First-principles data

| compound | symmetry | functional | result |
|---|---|---|---|
| Th3Ni2RuAl3 | P-62m | DFT-r2SCAN | theoretical density 9.34 g/cc; E_compound − E_competing phases 22 meV atom⁻¹; cohesive energy per atom 5.52 eV per atom; D(EF) 0.63 per eV per atom |
| YCo2B6 | Immm | DFT-r2SCAN | total magnetic moment per atom 0.00 μB per atom |
| PbFe2O4 | Ama2 | r²SCAN+U | theoretical density 5.79 g/cc; E_compound − E_competing phases 36 meV atom⁻¹ |
| ZrCoGe | Pnma | DFT-r2SCAN | total magnetic moment per atom 0.00 μB per atom |